subsurface interstitial C beneath the ferromagnetic Co(0001) surface, 2.1 carbon atoms per nm², in the most stable of the sites lying 2.15 to 4.3 Å under the surface; rev-vdW-DF2; C vib. freq. (fixed host, min. of 3 modes) 641 cm^-1; second lowest of the three C normal-mode frequencies in a rigid host 643 cm^-1; wavenumber ν̃ of the highest of three localised carbon vibrations in a static lattice 667 cm^-1